Calculated properties

Within r²SCAN+rVV10, the reaction N-H* + Ru(acac)3 → N-Ru(acac)2* + Hacac (Ru(acac)3 = tris(acetylacetonato)ruthenium) on amorphous Si3N4 surface with 4.3 NH2 nm⁻² and 4.3 NH nm⁻² (2.33 nm² periodic slab model) (remark: its edge-sharing tetrahedra may be unusually reactive; one patch of a glass that a learned potential made; the slab has a lower form) is found to have a product-state length of the newly formed Ru–N bond of 1.93 angstrom.